* SnS, doped with 10^19.55 cm⁻³ Na, grown at 550 °C with anion share 1: HSE (33% exact exchange) defect energies in mass action (remark: in holes, at the solubility limit) log10 of the doping limit in cm⁻³ 19.91